Calculations on Al₃Zn (I4/mmm) with HSE12 yield a DOS within ~0.2 eV of EF of 0.310 states/eV per atom and an average Fermi velocity of 16.84 10⁵ m/s.